Relaxed structures from a DFT study of the reaction SiCl2* → SiCl* + Cl* on Si-terminated Mo3Si(110) precovered with 14.8 F per nm²

They can include metastable forms and reference structures, such as a clean host or a free molecule. Learned potentials proposed many of the starting structures, and made any amorphous part.

A slab (F20Mo48Si24), relaxed in rev-vdW-DF2 with the first 32 atoms held:
92
Lattice="11.9807 0 0 -3.9936 11.2955 0 0 0 22.5" pbc="T T F"
Si 5.99 0 6
Si 9.984 1.412 6
Si 1.997 2.824 6
Si 5.99 4.236 6
Si -1.997 5.648 6
Si 1.997 7.06 6
Si 5.99 8.472 6
Si -1.997 9.884 6
Mo 0.499 0.706 6.865
Mo 3.494 0.706 6.865
Mo -0.499 3.53 6.865
Mo 8.486 3.53 6.865
Mo 4.493 6.354 6.865
Mo 7.488 6.354 6.865
Mo 0.499 9.178 6.865
Mo 3.494 9.178 6.865
Mo 7.987 0.706 7.729
Mo 5.99 2.118 7.729
Mo 3.994 3.53 7.729
Mo 1.997 4.942 7.729
Mo 0 6.354 7.729
Mo -1.997 7.766 7.729
Mo 7.987 9.178 7.729
Mo 5.99 10.589 7.729
Mo 1.498 2.118 8.594
Mo 10.483 2.118 8.594
Mo 6.489 4.942 8.594
Mo 9.485 4.942 8.594
Mo 2.496 7.766 8.594
Mo 5.491 7.766 8.594
Mo -1.498 10.589 8.594
Mo 1.498 10.589 8.594
Si 0.007 0.006 9.449
Si 4 1.428 9.422
Si 7.963 2.827 9.43
Si 0.024 4.233 9.43
Si 3.987 5.632 9.421
Si 7.98 7.054 9.449
Si 0.015 8.453 9.409
Si 3.979 9.902 9.409
Mo -2.537 9.132 10.278
Mo 6.53 9.224 10.278
Mo 9.438 0.647 10.394
Mo 6.518 0.769 10.372
Mo 5.457 3.485 10.399
Mo 2.53 3.575 10.399
Mo 1.469 6.292 10.372
Mo -1.452 6.413 10.394
Mo 9.984 3.53 11.024
Mo -0.078 2.088 11.124
Mo 8.065 4.972 11.125
Mo 4.025 7.77 11.071
Mo -0.031 10.586 11.071
Mo 1.976 0.728 11.174
Mo 6.011 6.332 11.174
Mo 1.997 9.178 11.176
Mo 4.459 1.891 11.968
Mo 7.512 2.244 11.987
Mo 0.474 4.817 11.987
Mo 3.528 5.169 11.968
Mo 8.428 7.831 12.028
Mo -0.458 7.987 11.962
Mo 4.452 10.369 11.962
Mo 7.546 10.524 12.029
Si 6.005 8.43 12.828
Si -2.012 9.925 12.828
Si 2.026 7.664 13.223
Si 1.97 10.691 13.225
Si 10.547 1.756 13.294
Si 9.419 5.305 13.295
Si 1.918 1.976 13.367
Si 6.068 5.085 13.367
F 5.895 1.107 13.545
F 2.091 5.952 13.545
F 8.887 1.729 13.676
F 1.421 3.549 13.702
F 6.565 3.511 13.702
F -0.902 5.332 13.675
F 10.836 0.226 13.946
F 3.522 2.264 13.912
F 4.464 4.797 13.912
F 9.129 6.835 13.946
F 0.449 7.677 13.938
F 3.546 10.68 13.939
F 5.726 8.321 14.419
F -1.73 10.037 14.419
F 2.879 8.047 14.52
F 1.119 10.307 14.523
F 10.999 2.637 14.55
F 8.967 4.425 14.552
F 1.379 1.272 14.693
F 6.607 5.788 14.693
